Calculated properties

At the HSE level, Mo_Te in free-standing monolayer 2H-MoTe2 (remark: such values missed their lab check) shows an acceptor level (0/1-) above Ev of 1.00 eV, an acceptor level (0/1-) below Ec of 0.57 eV and a CTL (0/-1) w.r.t. vacuum of -4.22 eV.